Simulation summary

Q: What does DFT (PBEsol) give for γ-TiAl (space group P4/mmm)?
A: The density of states within about 0.4 eV of the Fermi level is 0.892 states/eV per atom.

Q: What does r2SCAN meta-GGA give for the (10$\bar{1}$0) facet of Hf$_2$CrB$_6$ (space group #191) (13.8 Å thin film) (remark: doubtful: it includes the strain energy of another functional's geometry)?
A: The surface energy is 3.16 J/m².